Simulation summary

Compound, Space group, Case, Method, Result
ZrMo2ReS8, Pmm2, "Bi substituting for Mo (site 2 of 2), 1 in 4", r²SCAN+D3(BJ), lattice parameter a 3.421 Å; cell parameter along the b axis 12.09 Å; c 5.706 Å; average distance from the dopant site to its 6 nearest neighbors 2.679 Å; relative variation of the volume per atom 5.662 %
monoclinic Y-Ni-Al compound YNiAl4, #11, -, v2-sregTM, density of states within about 0.4 eV of the Fermi energy 0.311 states/eV per atom
tetragonal V-W-Cr compound VW2Cr3(101) slab, #123, thickness t = 11.2 Å, PBEsol+DMFT, long-time d-shell moment in the paramagnet (maximum over sites) 0.977 Bohr magnetons; max. instantaneous d moment 2.322 Bohr magnetons; mass enhancement factor 1.351
orthorhombic Ni-Ag-Au-In compound Ni5AgAu2In16, #23, -, r2SCAN meta-GGA, "density of states within about 0.4 eV of the Fermi energy 0.431 states/eV per atom; energy of mixing ΔE_mix (reference states: Ag3AuIn8 and Ni3AuIn8, both in space group Ibam) 6.443 meV atom⁻¹"
hexagonal La-Fe-Ga compound LaFe2Ga9, #191, -, r2SCAN meta-GGA, lattice parameter a 7.838 Å; c 3.829 Å
ferroelectric lithium metaniobate, #161, "point defect K_Nb, K doping level: 12.5%", MS0, net spin magnetization integrated over the cell 4 Bohr magnetons; largest single-site spin moment (m_max) 0.728 Bohr magnetons
NaPbIrH6, F-43m, -, MACE-MPA-0 (machine-learned potential), E_form -0.2 eV/atom
monoclinic RuSeTe, #14, -, HSE06 hybrid DFT, calculated direct band gap 1.924 eV; harmonic mean of the directional hole effective masses 0.445 m₀